Calculated properties

| Formula | Symmetry | Theory | Formation energy from the elements [eV atom⁻¹] |
|---|---|---|---|
| AgZnGaTe3 | P-4 | r²SCAN+rVV10 | -0.36 |